{"formula": "UCoNi", "sg": "Imma", "xc": "r2SCAN, Reuss's bound at 300 K", "bulk modulus (Reuss bound) at room temperature calculated with r²SCAN [GPa]": 130.8}